Calculated properties

When Fe₂OF₃ (Amm2) is calculated with r2SCAN+U, the E(lowest collinear) − E(spin spiral) is 6.8 meV per magnetic atom, the spin rotation per unit length along the spiral propagation direction is 320 ° per nm, the spin-spiral period is 11 Å and the departure from collinearity between the closest mutually rotated neighbouring moments in the spiral is 81 deg. When the barium copper iridium oxide Ba₃CuIrO₆ (C2/c) is calculated with r²SCAN, the E(lowest collinear) − E(spin spiral) is 1.3 meV per magnetic atom, the spin rotation per unit length along the spiral propagation direction is 242 ° per nm, the spin-spiral period is 15 Å and the departure from collinearity between the closest mutually rotated neighbouring moments in the spiral is 68 deg. When Fe₃(PO₄)₂·8H₂O (C2/m) is calculated with r2SCAN+U+rVV10, the E(lowest collinear) − E(spin spiral) is 0.0 meV per magnetic atom, the proportion of the spin-twist energy penalty cancelled by competing interactions is 100 %, the departure from collinearity between the closest mutually rotated neighbouring moments in the spiral is 0.00 deg and the spin rotation per unit length along the spiral propagation direction is 0 ° per nm. When LiCoSbO₄ (Imma) is calculated with r2SCAN+U, the E(lowest collinear) − E(spin spiral) is 0.0 meV per magnetic atom, the spin rotation per unit length along the spiral propagation direction is 0 ° per nm, the departure from collinearity between the closest mutually rotated neighbouring moments in the spiral is 0.00 deg and the proportion of the spin-twist energy penalty cancelled by competing interactions is 80 %.